First-principles data

(110) TaRuFeAl surface [F-43m], 4.2 Å thick by r2SCAN → nearest-neighbor distance averaged over all atoms 2.503 angstrom, film thickness t from the outermost nuclear positions 2.338 angstrom, shortest interatomic distance 2.470 angstrom
Ta3Si5C8 [Pm] by r2SCAN → a-axis length 5.703 angstrom, cell parameter along the b axis 3.176 angstrom, cell parameter along the c axis 10.46 angstrom
zircon-type yttrium orthovanadate, Sc_V defect, 1 out of 6 by PBEsol → energy of substitution 4.53 eV
TiAu2Ga [P4/mmm], neutral V_Au defect, 32-atom cell, chemical potentials of the pure elements by r2SCAN (remark: doubtful: it includes the strain energy of another functional's geometry) → defect formation energy 0.66 eV